CdPbZr6 (space group P4/mmm), 1 + 1 superlattice
functional: PET-MAD-S 1.6 (machine-learned potential)
mean atomic volume: 23 Å^3/atom

scandium aluminum gallium nitride (Sc2AlGaN4) (space group Pm), 2/2 SL
functional: r2SCAN
mean atomic volume: 13 Å^3/atom